- Tl2Sn3Te4 (space group C2/m): r²SCAN+rVV10 N(E$_{F}$) 0.018 per eV per atom
- Sc4MoAl3 (space group I4/mmm): DFT-r2SCAN unscreened Drude plasma frequency ħω_p 2.72 eV, lowest plasmon frequency 14.59 eV, opaque-surface solar absorptance α$_{sol}$ 46 %, visible light transmittance of a 10 nm film 20 %, width of the photon-energy range with hyperbolic dispersion 0.00 eV, mean interband ε″ (800–2500 nm) 31
- Zr$_{2}$Zn$_{3}$Al (space group Fmmm): DFT-r2SCAN unscreened Drude plasma frequency ħω_p 3.41 eV, lowest principal unscreened plasma frequency 3.13 eV, lowest plasmon frequency 15.57 eV, opaque-surface solar absorptance α$_{sol}$ 49 %, visible light transmittance of a 10 nm film 30 %, width of the photon-energy range with hyperbolic dispersion 0.00 eV
- CaZn$_{2}$P$_{2}$ (space group P$\bar{3}$m1): r²SCAN+SOC band gap E$_{g}$ including spin-orbit coupling (r2SCAN) 1.10 eV
- Cs$_{2}$NpTe$_{3}$ (space group Cmcm), 237Np Mössbauer effect: r²SCAN+rVV10 Np isomer shift relative to NpAl$_{2}$ 13 mm/s
- RuIr (space group P$\bar{6}$m2): DFT-r2SCAN free-carrier plasma frequency 8.22 eV, v$_{F}$,rms 6.40 ×10⁵ m/s, ρ·λ 4.99 ×10⁻¹⁶ Ω m², lowest Drude plasma frequency 8.00 eV, maximum plasma energy ħω_p 8.32 eV, figure of merit ρλ along the optimal transport axis 4.90 ×10⁻¹⁶ Ω m²
- C$_{3}$H$_{11}$ClNOP (space group P$\bar{1}$): r²SCAN+rVV10 avg. Bader charge (C) -0.65 e, avg. Bader charge (H) 0.20 e, avg. Bader charge (P) 3.22 e, avg. Bader charge (O) -1.53 e, avg. Bader charge (N) -1.18 e, avg. Bader charge (Cl) -0.78 e
- Sr2CrO4Cl (space group Pbcm): r²SCAN+U electron band mass 4.60 m_0
- Cs$_{3}$Ta(O$_{2}$)$_{4}$ (space group I$\bar{4}$2m): DFT-HSE06 computed smallest direct band-gap energy E$_{g}$,dir 5.58 eV, computed band-gap energy (incl. SOC) 5.41 eV, computed spin-orbit-corrected direct band-gap energy 5.56 eV
- NaAlGeSe$_{3}$ (space group P2$_{1}$/m): r²SCAN+rVV10 enthalpy of formation -0.85 eV/atom
- Rh$_{2}$HfIn (space group I4/mmm): DFT-r2SCAN ε″ (interband, 3 eV) 14, ε″ (interband, 5 eV) 12
- Y$_{3}$PtAl$_{3}$Si$_{2}$ (space group P$\bar{6}$2m): DFT-r2SCAN Si 3p PDOS per atom integrated over occupied states 3.0, occupied Si 3p band centre relative to E$_{F}$ -3.17 eV
- KLiNd2Mo4O16 (space group C2/c): DFT-r2SCAN EFG tensor eigenvalue V$_{zz}$ for K -2.52 ×10²¹ V/m², K-site field-gradient asymmetry parameter 0.53, K quadrupolar coupling constant C$_{Q}$ (absolute value) 3.67 MHz, K NQR frequency ν$_{NQR}$ (highest line) 1.92 MHz, EFG tensor eigenvalue V$_{zz}$ for Li 0.15 ×10²¹ V/m², Li-site field-gradient asymmetry parameter 0.28
- Y$_{8}$GeAs$_{3}$Se$_{4}$ (space group R$\bar{3}$m): DFT-r2SCAN Bader volume averaged over Y sites 15.9 Å3, Bader volume averaged over Ge sites 33.9 Å3, Bader volume averaged over As sites 33.3 Å3, Bader volume averaged over Se sites 32.8 Å3
- CuAs10 (space group P-1): r²SCAN+rVV10 avg. Bader charge (Cu) 0.22 e, avg. Bader charge (As) -0.02 e
- Ca2AgAu (space group Amm2): DFT-r2SCAN modulus of rigidity 17.7 GPa, Young's modulus of elasticity 47.0 GPa, Poisson ratio 0.33, ρ$_{calc}$ 6.17 g/cm3, hydrostatic bulk modulus 44.7 GPa, universal elastic anisotropy index 0.57
- ZnScRhO$_{4}$ (space group Imma): r²SCAN shifted to the HSE06 gap refractive index n (λ → ∞) 2.20, high-frequency relative permittivity 4.85, index of refraction at 589 nm 2.28, Δn (long-wavelength limit) 0.070, birefringence at 589 nm 0.088, E$_{onset}$ (direct absorption, α = 1/μm) 3.47 eV
- KAlP (space group C2/m): DFT-r2SCAN electron m* (∥ b) 0.38 m_0, electron effective mass along a direction 5° from [100] 0.39 m_0, electron mass 5° off the ab-plane normal 2.7 m_0
- Sr$_{2}$In$_{2}$Bi$_{2}$P (space group C2/m): r²SCAN+rVV10 first-neighbor distance r(In–P) 2.58 Å, first-neighbor distance r(Sr–P) 3.02 Å, first-neighbor distance r(In–Bi) 3.13 Å
- OsOBr$_{2}$ (space group Immm): r²SCAN+rVV10 shifted to the HSE06 gap refractive index along the a axis at 589 nm 4.40, refractive index at 589 nm for light polarized along b 2.75, refractive index n$_{c}$ at 589 nm 2.49
- Rb4Be3O5 (space group C2/c): DFT-r2SCAN Rb 4p PDOS per atom integrated over occupied states 5.9, Rb 4p-band center vs. VBM (occupied states) -10.02 eV, O 2p PDOS per atom integrated over occupied states 5.2, O 2p-band center vs. VBM (occupied states) -1.41 eV
- Au$_{7}$GaSn$_{2}$Sb$_{2}$ (space group I4/mmm): DFT-r2SCAN maximum ρλ over the transport axes 33.2 ×10⁻¹⁶ Ω m²
- Hf$_{3}$Mo$_{3}$AsP$_{2}$ (space group P$\bar{6}$2m): DFT-r2SCAN real permittivity ε′ at 633 nm 23, absorptive part ε$_{2}$ of the complex permittivity for 633 nm light 23
- Ba$_{2}$MgB$_{6}$O$_{12}$ (space group R$\bar{3}$): DFT-r2SCAN hole effective mass in the ab plane 2.2 m_0